formula; space group; system; method; average DOS within approximately ±0.4 eV of the Fermi level [states/eV per atom]
Ru-Ni-Cu-Al compound RuNiCu2Al4; Amm2; neutral Ru-site vacancy, simulation box of 32 atoms; hybrid DFT (HSE06); 0.227
hafnium selenide Hf2Se3; R-3; S-on-Se substitution, dopant: S, 8.33%; DFT (r2SCAN); 0.387